First-principles data

compound & system & functional & mean density of states in a window of roughly ±0.4 eV centred on E_F [states/eV per atom] \\
\hline
fcc niobium dihydride & point defect Va_H^{0}, periodic cell with 24 atoms & PBE & 0.359 \\